DFT results

With r2SCAN, we obtain for Pd$_4$PtZn$_3$ in Pmmm a R(450 nm) of 58 %, a R(550 nm) of 61 %, a R(633 nm) of 63 % and a R(650 nm) of 63 %.

Calculations on ErV$_2$Ga$_4$ in I4/mmm with r2SCAN yield an interband contribution to ε$_2$ at 3 eV of 15 and an interband contribution to ε$_2$ at 5 eV of 13.

Calculations on Y$_2$IrAg in P4/mmm with r2SCAN yield an orbital-resolved DOS at E$_F$ for Y 4d (eV⁻¹ per Y atom) of 0.59, an orbital-resolved DOS at E$_F$ for Ir 5d (eV⁻¹ per Ir atom) of 0.54 and an orbital-resolved DOS at E$_F$ for Ag 4d (eV⁻¹ per Ag atom) of 0.057.

With r2SCAN, we obtain for Y2Ag2Sn in P4/mbm an average volume per atom of 23.8 Å³/atom.

Calculations on La$_4$N$_3$ in R$\bar{3}$m with r2SCAN+rVV10 yield a mean net atomic charge of La from Bader analysis of 1.40 e and a mean net atomic charge of N from Bader analysis of -1.82 e.

With r2SCAN, we obtain for Sc$_2$Mg$_5$Zr in Amm2 an average volume of scandium atoms by Bader partitioning of 18.0 Å3, an average volume of magnesium atoms by Bader partitioning of 15.2 Å3 and an average volume of zirconium atoms by Bader partitioning of 68.9 Å3.

Calculations on LaYGa$_3$ in Cmcm with r2SCAN yield an absorption cross section per unit volume of a small sphere in water from 400 to 700 nm of 15 μm²/μm³ and an absorption cross section per unit volume of a small sphere in water from 700 to 1350 nm of 5.8 μm²/μm³.

With r2SCAN, we obtain for Ra(OH)Cl in Pnma an electric field gradient (EFG) V$_{zz}$ at hydrogen nuclei of 4.28 ×10²¹ V/m², a H quadrupolar asymmetry parameter η$_Q$ of 0.02, a H quadrupolar coupling constant C$_Q$ (absolute value) of 0.296 MHz, a max. NQR freq. (H) of 0.223 MHz, an electric field gradient (EFG) V$_{zz}$ at chlorine nuclei of -1.09 ×10²¹ V/m² and a Cl quadrupolar asymmetry parameter η$_Q$ of 0.34.

Calculations on Li4P3 in Pnma with r2SCAN yield a mean net atomic charge of Li from Bader analysis of 0.88 e and a mean net atomic charge of P from Bader analysis of -1.17 e.

Calculations on RaPb3Cl8 in Pm-3m with r2SCAN+rVV10 yield an average volume per atom of 29.7 Å³/atom.

Calculations on BiCuPdSe3 in P212121 with r2SCAN yield an energy separation ΔE to the next valence band of 0.00 eV.

Calculations on Ce7Pt3 in P63mc with r2SCAN yield a magnitude of the Ce spin magnetic moment with spin-orbit coupling of 0.97 μ_B.

With r2SCAN, we obtain for AuGeP in R3m an energy separation ΔE to the next valence band of 0.00 eV.

Calculations on Dy$_2$CdGe$_2$ in P4/mbm with r2SCAN yield an orbital-resolved DOS at E$_F$ for Dy 5d (eV⁻¹ per Dy atom) of 0.49, an orbital-resolved DOS at E$_F$ for Cd 4d (eV⁻¹ per Cd atom) of 0.012, an orbital-resolved DOS at E$_F$ for Ge 4s (eV⁻¹ per Ge atom) of 0.003 and an orbital-resolved DOS at E$_F$ for Ge 4p (eV⁻¹ per Ge atom) of 0.14.

With r2SCAN, we obtain for ErNi5Si3 in Pnma an average volume of erbium atoms by Bader partitioning of 14.1 Å3, an average volume of nickel atoms by Bader partitioning of 12.4 Å3 and an average volume of silicon atoms by Bader partitioning of 12.6 Å3.

Calculations on Pd$_8$AgAs$_2$ in C2/m with r2SCAN yield a mean interband ε″ (800–2500 nm) of 38.